Compound & Symmetry & Functional & Result \\
\hline
SrCo3Ga2 & P6/mmm & r2SCAN & Drude plasma frequency 4.07 eV; vF,rms 4.04 ×10⁵ m/s; product of electrical resistivity ρ and carrier mean free path λ 16.5 ×10⁻¹⁶ Ω m²; ωp,min 3.62 eV; largest intraband plasma frequency 4.86 eV; best-axis ρλ 15.8 ×10⁻¹⁶ Ω m² \\
PdPt3 & I4/mmm & r2SCAN & modulus of the Pd atomic spin moment with SO coupling 0.00 Bohr magnetons; modulus of the Pt atomic spin moment with SO coupling 0.00 Bohr magnetons; total spin moment M_spin with spin–orbit coupling (SOC) 0.00 μB per formula unit \\
FrAmO2(NO3)3 & R-3c & r2SCAN & avg. Bader vol. (Fr) 40.2 Å³; avg. Bader vol. (Am) 14.1 Å³; avg. Bader vol. (N) 6.1 Å³; avg. Bader vol. (O) 16.7 Å³ \\
IrZn4 & C2/c & r2SCAN & average imaginary part of the interband relative permittivity (800–2500 nm) 34 \\
Cs3MoF8 & Cmc2_1 & r²SCAN+U & ΔE_hull 0.0 meV/atom; mass density 4.47 g/cm^3 \\
Zn3(AsO4)2 & P21/c & r2SCAN & K0 74 GPa \\
AmZrO3 & Pnma & r2SCAN & avg. Bader charge (Am) 1.63 e; avg. Bader charge (Zr) 2.57 e; avg. Bader charge (O) -1.40 e \\
MgNiP2O7 & P2_1/c & r²SCAN+U & modulus of rigidity (G) 66.0 GPa; elastic modulus (E) 169 GPa; Poisson's ratio ν 0.28; mass density 3.59 g/cm^3; K 125 GPa; universal elastic anisotropy (AU) 0.38 \\